Calculated properties

- trigonal CdZnSSe (P3m1), neutral sulfur-site vacancy (V<sub>S</sub>), cell size N<sub>atoms</sub> = 36: PBE mean outward shift of the defect site's first shell of neighbours 0.045 Å, largest shift of a host atom 0.939 Å